When electrons in Ag2Se [Pnma] is calculated with r2SCAN + spin-orbit coupling (remark: The undoped crystal's own electrons and holes change the coefficient by 10 μV/K or more up to 10¹⁹ per cm³ at 300 K, up to 10²⁰ at 600 K and up to 10²⁰ at 900 K, and the second set's often at heavier doping and lower temperature too. Those values, of which some even have their sign reversed, hang on the gap, and on giving electrons and holes the same relaxation time. r2SCAN usually makes a gap too narrow. HSE06 gives these bands a gap of 0.28 eV), the Seebeck coefficient at 900 K and a carrier concentration of 1e+18 cm⁻³ is 14 μV/K, the Seebeck coefficient at 900 K and a carrier concentration of 1e+19 cm⁻³ is 4 μV/K and the Seebeck coefficient at 900 K and a carrier concentration of 1e+20 cm⁻³ is -66 μV/K.
We ran r2SCAN + spin-orbit coupling on electrons in AgBiIn4S8 [R3m] (remark: The undoped crystal's own electrons and holes change the coefficient by 10 μV/K or more up to 10¹⁹ per cm³ at 600 K and up to 10¹⁹ at 900 K, and the second set's often at heavier doping and lower temperature too. Those values hang on the gap, and on giving electrons and holes the same relaxation time. r2SCAN usually makes a gap too narrow. HSE06 gives these bands a gap of 0.66 eV) and found that its Seebeck coefficient at 900 K and a carrier concentration of 1e+18 cm⁻³ is -148 μV/K, its Seebeck coefficient at 900 K and a carrier concentration of 1e+19 cm⁻³ is -162 μV/K and its Seebeck coefficient at 900 K and a carrier concentration of 1e+20 cm⁻³ is -90 μV/K.
We ran HSE06 + spin-orbit coupling on electrons in Hg4Te2SeS [I-42m] and found that its Seebeck coefficient at 900 K and a carrier concentration of 1e+18 cm⁻³ is -56 μV/K and its Seebeck coefficient at 900 K and a carrier concentration of 1e+19 cm⁻³ is -85 μV/K.
We ran HSE06 + spin-orbit coupling on hole transport in Sn<sub>3</sub>Mg<sub>5</sub>K<sub>2</sub> [I4/mmm] and found that its Seebeck coefficient at 900 K and a carrier concentration of 1e+18 cm⁻³ is -45 μV/K, its Seebeck coefficient at 900 K and a carrier concentration of 1e+19 cm⁻³ is -44 μV/K, its Seebeck coefficient at 900 K and a carrier concentration of 1e+20 cm⁻³ is -34 μV/K and its Seebeck coefficient at 900 K and a carrier concentration of 1e+21 cm⁻³ is 42 μV/K.
We ran r2SCAN + spin-orbit coupling on electron carriers in Nb<sub>3</sub>LiO<sub>8</sub> [Cmcm] and found that its Seebeck coefficient at 900 K and a carrier concentration of 1e+18 cm⁻³ is -691 μV/K, its Seebeck coefficient at 900 K and a carrier concentration of 1e+19 cm⁻³ is -492 μV/K, its Seebeck coefficient at 900 K and a carrier concentration of 1e+20 cm⁻³ is -295 μV/K and its Seebeck coefficient at 900 K and a carrier concentration of 1e+21 cm⁻³ is -101 μV/K.
When hole transport in alpha-Li<sub>3</sub>BN<sub>2</sub> is calculated with HSE06 + spin-orbit coupling, the Seebeck coefficient at 900 K and a carrier concentration of 1e+18 cm⁻³ is 781 μV/K, the Seebeck coefficient at 900 K and a carrier concentration of 1e+19 cm⁻³ is 583 μV/K, the Seebeck coefficient at 900 K and a carrier concentration of 1e+20 cm⁻³ is 385 μV/K and the Seebeck coefficient at 900 K and a carrier concentration of 1e+21 cm⁻³ is 190 μV/K.
We ran r2SCAN + spin-orbit coupling on mobile holes (h⁺) in ZrGeSe3S [Cmc21, no. 36] (remark: The undoped crystal's own electrons and holes change the coefficient by 10 μV/K or more up to 10¹⁸ per cm³ at 900 K, and the second set's often at heavier doping and lower temperature too. Those values hang on the gap, and on giving electrons and holes the same relaxation time. r2SCAN usually makes a gap too narrow. HSE06 gives these bands a gap of 1.24 eV) and found that its Seebeck coefficient at 900 K and a carrier concentration of 1e+18 cm⁻³ is 392 μV/K, its Seebeck coefficient at 900 K and a carrier concentration of 1e+19 cm⁻³ is 387 μV/K, its Seebeck coefficient at 900 K and a carrier concentration of 1e+20 cm⁻³ is 204 μV/K and its Seebeck coefficient at 900 K and a carrier concentration of 1e+21 cm⁻³ is 72 μV/K.
When electron carriers in CdKCl<sub>3</sub> [Pnma] is calculated with r2SCAN + spin-orbit coupling, the Seebeck coefficient at 900 K and a carrier concentration of 1e+18 cm⁻³ is -534 μV/K, the Seebeck coefficient at 900 K and a carrier concentration of 1e+19 cm⁻³ is -337 μV/K and the Seebeck coefficient at 900 K and a carrier concentration of 1e+20 cm⁻³ is -155 μV/K.
We ran HSE06 + spin-orbit coupling on electron carriers in La<sub>3</sub>SbO<sub>7</sub> [Cmcm] and found that its Seebeck coefficient at 900 K and a carrier concentration of 1e+18 cm⁻³ is -569 μV/K, its Seebeck coefficient at 900 K and a carrier concentration of 1e+19 cm⁻³ is -372 μV/K, its Seebeck coefficient at 900 K and a carrier concentration of 1e+20 cm⁻³ is -186 μV/K and its Seebeck coefficient at 900 K and a carrier concentration of 1e+21 cm⁻³ is -55 μV/K.
We ran HSE06 + spin-orbit coupling on hole transport in TeSe [P1] and found that its Seebeck coefficient at 900 K and a carrier concentration of 1e+18 cm⁻³ is 590 μV/K, its Seebeck coefficient at 900 K and a carrier concentration of 1e+19 cm⁻³ is 468 μV/K, its Seebeck coefficient at 900 K and a carrier concentration of 1e+20 cm⁻³ is 278 μV/K and its Seebeck coefficient at 900 K and a carrier concentration of 1e+21 cm⁻³ is 109 μV/K.
When electrons in AsPO5 [C2/c] is calculated with r2SCAN + spin-orbit coupling, the Seebeck coefficient at 900 K and a carrier concentration of 1e+18 cm⁻³ is -617 μV/K, the Seebeck coefficient at 900 K and a carrier concentration of 1e+19 cm⁻³ is -419 μV/K, the Seebeck coefficient at 900 K and a carrier concentration of 1e+20 cm⁻³ is -230 μV/K and the Seebeck coefficient at 900 K and a carrier concentration of 1e+21 cm⁻³ is -90 μV/K.
When electron carriers in YCd<sub>4</sub>O<sub>10</sub>B<sub>3</sub> [Cm] is calculated with r2SCAN + spin-orbit coupling, the Seebeck coefficient at 900 K and a carrier concentration of 1e+18 cm⁻³ is -520 μV/K, the Seebeck coefficient at 900 K and a carrier concentration of 1e+19 cm⁻³ is -324 μV/K and the Seebeck coefficient at 900 K and a carrier concentration of 1e+20 cm⁻³ is -145 μV/K.